Ta2O5 (tantalum pentoxide) (Cm, No. 8), O_i center, in the growth that favours it most by r2SCAN with HSE06 band edges (remark: further charges may be stable) => ΔEf(q = +3) with the Fermi energy at the VBM -1.43 eV, ΔEf(q = +2) with the Fermi energy at the VBM -0.76 eV
BaLa2In2O7 (P42/mnm), La on In's site, in the growth that favours it most by r2SCAN with HSE06 band edges => ΔEf(q = +2) with the Fermi energy at the VBM 1.75 eV, ΔEf(q = +1) with the Fermi energy at the VBM 0.78 eV